Simulation summary

According to LAK on r2SCAN geometries, GaSb (F-43m) with 6.25% of the Ga atoms replaced by Zn (1.1×10²¹ cm⁻³) (periodic array of neutral dopants, at the undoped r2SCAN+rVV10 lattice, no spin-orbit coupling) (remark: not checked against measurements) has a free holes per dopant of 1.

At the LAK on r2SCAN+rVV10 geometries level, 2H-MoTe2:As (P63/mmc, [As] = 2.6×10²⁰ cm⁻³, 1% of Te sites) (bulk layered crystal, periodic array of neutral dopants, at the undoped r2SCAN+rVV10 lattice, no spin-orbit coupling) (remark: not checked against measurements) shows a free holes per dopant of 1.

At the TASK on r2SCAN geometries level, Zn-doped Si (Fd-3m, 7.7×10²⁰ cm⁻³, 1.56 at.% substitutional Zn) (periodic array of neutral dopants, at the undoped r2SCAN lattice, no spin-orbit coupling) (remark: not checked against measurements; one dopant per cell can't show mixed charge states) shows a free holes per dopant of 2.

According to DFT (r2SCAN), As-site-doped AlAs (F-43m) with 6.8×10²⁰ Si atoms per cm³ (3.12% of that sublattice) (periodic array of neutral dopants, at the undoped r2SCAN lattice, no spin-orbit coupling) (remark: not checked against measurements) has a free holes per dopant of 1.

According to DFT (r2SCAN), BAs (F-43m) with 3.12% of the B atoms replaced by Be (1.1×10²¹ cm⁻³) (periodic array of neutral dopants, at the undoped r2SCAN lattice, no spin-orbit coupling) (remark: not checked against measurements) has a free holes per dopant of 1.